Calculations on the reaction of adsorbed HCl with adsorbed O to give adsorbed OH and adsorbed Cl on the Al-terminated (10-11) surface of Ni2Al3 with rev-vdW-DF2 yield a stretched Cl-H bond length in the TS geometry (bond breaking) of 1.38 angstrom, a H-O bond length in the transition state (forming bond) of 1.57 angstrom, a ν_imag of the transition state (magnitude, slab frozen) of 57 cm^-1, a net charge on the adsorbate at the saddle point (Bader partitioning) of -1.81 e and a change in forward activation energy on including zero-point energy of 0.01 eV.